Calculated properties

Compound, Case, Functional, Metastable transition level above valence band (+1/0) [eV], Metastable transition level below conduction band (+1/0) [eV], Metastable transition level above valence band (0/-1) [eV], Metastable transition level below conduction band (0/-1) [eV], Metastable transition level above valence band (-1/-2) [eV], Metastable transition level below conduction band (-1/-2) [eV]
monoclinic hafnium oxide, pair made of Sn on the Hf site and interstitial H, hybrid DFT (HSE06), 4.44, 1.25, 3.63, 2.06, 4.98, 0.71